Compound & Space group & System & Theory & Remark & Result & measured \\
\hline
CsCl-type VFe & - & same cell size and shape as VRu & DFT (LDA) & - & average nearest-neighbor distance 2.553 Å; ⟨d⟩ from the Fe site to its 8 NNs 2.553 Å & - \\
BiSb3Te6 & - & 2D form, biaxially strained in plane by +2% & DFT-PBEsol & - & average nearest-neighbor distance 3.025 Å; distance between the outermost atomic planes 7.258 Å; shortest Te nearest-neighbour distance 2.957 Å; maximum first-shell Te–neighbour separation r_max 3.212 Å & - \\
Fe2Co3Pt & Cmmm, #65 & -0.8% isotropic strain within the (100) plane & DFT-PBEsol & - & cell length a 4.126 Å; unit-cell parameter b 12.06 Å; lattice parameter c 2.781 Å; density 11.60 g/cc; average nearest-neighbor distance 2.392 Å; shortest Pt nearest-neighbour distance 2.488 Å & - \\
CSi2 & Cm, #8 & - & DFT-PBE & - & ⟨d⟩ from the C site to its 4 NNs 1.820 Å & - \\
Si3As3N & P6_3/m, #176 & +1.5% isotropic strain within the (0001) plane & HSE06@PBE & - & calculated energy band gap 0.79 eV & - \\
LaCuOSe & P4/nmm, #129 & - & SCAN & - & calculated energy band gap 1.89 eV & band gap = 2.8 eV (direct) \\
PdPtGeSi & Pmn2_1, #31 & - & PW91 & - & DOS within ~0.2 eV of EF 0.245 states/eV per atom & - \\
AuGaSSe & - & 2D form & DFT (LDA) & doubtful & vacuum work function 6.04 eV & - \\